Calculated properties

Formula, Symmetry, Functional, Remark, Energy of mixing from Pb2FeTaO6 and Pb2RuTaO6 in the P4/mmm structure [meV/atom]
Pb4FeRuTa2O12, "I4/mmm, tetragonal", PET-OMat-S (machine-learned potential), doubtful: the cell and its end members may not have kept one structure, -7.447